We ran GLLB-SC on Ge3Si3N8 in C2 (-2.4% uniaxial strain along [001]) and found that its calculated bandgap is 4.92 eV.
We ran RPBE on Ca2HfSnO6 in Pmm2, no. 25 (remark: doubtful: it includes the strain energy of another functional's geometry) and found that its formation enthalpy is -2.53 eV/atom.
We ran PBE on Ga2AlP3 in P3m1, no. 156 and found that its Voigt–Reuss–Hill shear modulus is 49.58 GPa, its Hill-averaged Young's modulus is 122.9 GPa, its C11 is 153.4 GPa, its C12 is 46.16 GPa and its C13 is 36.61 GPa.
When ordered LaSc0.5Al0.5N2 in R3m, no. 160 is calculated with LDA, the calculated bandgap is 0.18 eV.